1. In4AuAs5 (Imm2, No. 44): MACE-MPA-0 (machine-learned potential) E_form -0.14 eV/atom
2. In4GeP2S (I-42m, No. 121): PBEsol E_form -0.21 eV/atom